Simulation summary

Q: What does PBEsol give for Ti2GaN [P63/mmc]?
A: The magnetic moment is 0.0 μB/atom.

Task: estimate the r2SCAN, from the Fermi surface result for hexagonal TiB₂.
Answer: mean plasma frequency 3.79 eV

Task: estimate the PBEsol result for ScNb₄C₄N [I4/mmm].
Answer: formation energy -0.9 eV/atom

Task: estimate the HSE06 result for BaSrAuAs [F-43m].
Answer: calculated least direct gap 1.25 eV